Simulation summary

- Sc6Ru5Si [Cmmm, orthorhombic], 99Ru Mössbauer spectroscopy: r²SCAN mean isomer shift δ with respect to metallic ruthenium -0.09 mm/s
- La3Au2In3 [P-62m, hexagonal]: r²SCAN plasma energy 3.57 eV, RMS Fermi velocity 4.61 ×10⁵ m/s, ρλ 18.8 ×10⁻¹⁶ Ω m², min. plasma freq. 2.93 eV, ωp,max 4.59 eV, electrical resistivity times electron mean free path (ρ·λ) for transport along the best axis 12.2 ×10⁻¹⁶ Ω m²
- TaRhPd [Cmcm, orthorhombic]: r²SCAN dNN(Pd–Pd) 2.69 angstrom, NN Ta–Rh separation 2.71 angstrom
- NaCa2PuO6 [P21/c, monoclinic]: r²SCAN 300 K effective density of valence-band states NV 2.9e+20 cm^-3, energy separation to the next valence band of the same spin 0.01 eV, magnitude of the VBM offset between spin channels 0.07 eV
- Ca2Pt3Ge2 [C2/m, monoclinic]: r²SCAN Re εr at 633 nm wavelength -3.7, imaginary part of the dielectric function at 633 nm 12
- SrY3Ru [P63/mmc, hexagonal], 99Ru Mössbauer spectroscopy: r²SCAN δIS (Ru, rel. to Ru metal) 0.19 mm/s, signed quadrupole coupling constant (QCC) of Ru -0.77 mm/s, main component Vzz of the EFG tensor at Ru -9.97 ×10²¹ V/m², η of the EFG at Ru 0.00
- CrPaSb2O8 [Cmmm, orthorhombic]: r2SCAN+U magnitude of the Cr spin magnetic moment with spin-orbit coupling 2.55 Bohr magnetons
- MoRu3Al2 [P4/mmm, tetragonal]: r²SCAN theoretical Eg 0.0 eV
- Th3P4-type Th3Sb4: r2SCAN+rVV10 formation energy relative to the convex hull 0.0 meV per atom, cohesive energy 5.44 eV/atom, D_calc 9.39 g/cm^3, formation energy per atom including spin-orbit coupling -1.120 eV/atom
- Cr2Pd4Cu3 [C2/m, monoclinic]: r²SCAN N_3d(EF) of Cr in states/(eV·Cr atom) 0.85, N_4d(EF) of Pd in states/(eV·Pd atom) 0.30, N_3d(EF) of Cu in states/(eV·Cu atom) 0.11
- Cs2Li2NpTe4 [C2/m, monoclinic]: r2SCAN+rVV10 formation energy -1.3 eV/atom
- BiAlTeO6 [P312]: r²SCAN conduction-band density-of-states effective mass 0.77 m₀, NC (300 K) 1.7e+19 cm^-3, energy offset of the second conduction band from the first 1.43 eV, valence-band hole effective mass 0.68 m₀, DOS effective mass m*_DOS (holes) 1.1 m₀, 300 K effective density of valence-band states NV 2.8e+19 cm^-3
- AcAlOsO6 [P312, trigonal]: r2SCAN shifted to the HSE06 gap n⊥c (λ = 589 nm) 2.09, real part of the refractive index for E ∥ c at 589 nm 1.66
- Cs2Cd3Te4 [Ibam, orthorhombic]: r2SCAN+rVV10 elastic shear modulus 10.3 GPa, Young's modulus of elasticity 26.4 GPa, Poisson's ratio σ 0.28, D_calc 5.42 g/cm^3, bulk modulus 20.2 GPa, elastic anisotropy (universal index) 0.16 [expt.: Cs2Cd3Te4 (phase not stated): density 5.54 g/cm³]
- gallium tantalate [Cmmm, orthorhombic]: r²SCAN n(O 2p) per atom summed over filled states 4.9, occupied O 2p band centre relative to the VBM -2.80 eV
- AgN2Br [Amm2]: r2SCAN+rVV10 shifted to the HSE06 gap index of refraction along a at a wavelength of 589 nm 1.61, real part of the refractive index for E ∥ b at 589 nm 1.87, real part of the refractive index for E ∥ c at 589 nm 1.96